First-principles data

When intermetallic ScMnFe$_4$ (F$\bar{4}$3m) is calculated with MACE-MPA-0 (machine-learned potential), the polycrystalline longitudinal elastic wave velocity v$_l$ is 5.726 km/s, the aggregate shear-wave velocity V$_S$ is 3.178 km/s and the θ$_D$ from the mean sound velocity is 442.6 K. When Fe$_2$SiGe (P4/mmm) is calculated with PET-OMat-S (machine-learned potential), the arithmetic mean of the Voigt and Reuss shear moduli is 91.10 GPa, the polycrystalline Young's modulus (Hill) is 238.9 GPa, the single-crystal elastic constant C11 is 326.7 GPa, the single-crystal elastic constant C12 is 174.6 GPa, the single-crystal elastic constant C13 is 130.8 GPa and the single-crystal elastic constant C33 is 373.6 GPa.